{"compound": "beta-silicon nitride", "system": "pair made of carbon on the nitrogen site and hydrogen in an interstitial position, charge 0, on the N site with 3 Si at 1.73 to 1.74 Å, atom: N with 3 Si at 1.72 to 1.74 Å, 2.5 Å from the defect", "method": "DFT-r2SCAN", "ground-state partial charge on nitrogen from Bader analysis [e]": -2.31, "shift in the QTAIM atomic charge of N from its value in the defect-free crystal [e]": 0.00}
{"compound": "α-cristobalite SiO2(101) slab with single (Q3) silanols at a coverage of 4.9 nm⁻²", "system": "N atom (in C12H33N4Ti; bonded to 2 C and Ti; N-C 1.45 to 1.46 Å, N-Ti 1.98 Å) of reacted Ti(NEtMe)4 (turned into C12H33N4Ti (with H from the slab, on O)), θ = 0.61 nm⁻²", "method": "r²SCAN on r²SCAN+rVV10 geometries", "remark": "other products may be lower", "initial-state Bader charge of N (no core hole) [e]": -1.21, "Bader charge on N in the core-hole state, including the charge of the hole [e]": -1.18, "extra electrons in the adsorbate's Bader volumes with the core hole relative to the ground state (overestimate of charge transfer)": 0.13}